Simulation summary

r2SCAN + SOC gives monoclinic K2SrCd2Se4 [C2/m] a SOC-induced valence-band spin splitting of 0.00 meV, a spin-splitting coefficient α_VB of 0.00 eV Å, a spin-splitting energy ΔE (CB) of 0.00 meV and a k-linear conduction-band spin-splitting coefficient of 0.00 eV Å.
r2SCAN + SOC predicts that β-MoSi2 has a SOC-induced valence-band spin splitting of 0.00 meV, a spin-splitting energy ΔE (CB) of 1 meV and a k-linear conduction-band spin-splitting coefficient of 0.11 eV Å.